CsH2N (P21/m) by MVS => calculated lowest direct band-gap energy E_dir 2.939 eV
InAl5AsSb5 (P3m1) by r2SCAN meta-GGA => calculated lowest direct band-gap energy E_dir 0.857 eV
AlGa2NAs2 (Imm2), uniaxially strained by +2.25% along [100], zero transverse strain by M08-SO => calculated lowest direct band-gap energy E_dir 2.560 eV
Rb2K3AuO2Te (Pmm2), at the lattice parameters of Rb2K3AgO2Te by RS-DDH => calculated lowest direct band-gap energy E_dir 3.661 eV
NiO2F2 (P-1), ε_[010] = -1.2%, uniaxial by vdW-DF => calculated lowest direct band-gap energy E_dir 0.743 eV
AlB3N4 (P-4m2), +1.5% uniaxial strain along [110] by evGW0@r²SCAN => calculated lowest direct band-gap energy E_dir 5.120 eV
La3O4Br (P4/mmm) by HISS => calculated lowest direct band-gap energy E_dir 4.721 eV
Ge2ZrTiO8 (Cmm2) by DD-RSH-CAM => calculated lowest direct band-gap energy E_dir 4.976 eV